First-principles data

With PBE0-D3(BJ), we obtain for gaseous [La(SiMe3)3]2 a shortest La-Si distance (centre to ligand) of 2.970 Å, a longest La-Si distance (centre to ligand) of 3.192 Å, an intrinsic atomic orbital charge on the central La of 0.48 e, a Bader charge on the central La of 1.49 e and a distance between the two central atoms of 3.068 Å.